Simulation summary

According to rVV10, ZnSnSeTe (P3m1, trigonal) has a G_VRH of 11.69 GPa, a Young's modulus (Voigt–Reuss–Hill average) of 30.94 GPa, a C11 of 58.47 GPa, a C12 of 26.90 GPa, a C13 of 14.57 GPa and a C33 of 41.23 GPa.
According to PET-OMat-S+D3(BJ) (machine-learned potential), BiGaCl6 (R-3, rhombohedral) (using the BiAlCl6 cell parameters) has a G_VRH of 19.26 GPa, a Young's modulus (Voigt–Reuss–Hill average) of 49.06 GPa, a C11 of 60.04 GPa, a C12 of 18.08 GPa, a C13 of 26.93 GPa and a C33 of 62.35 GPa.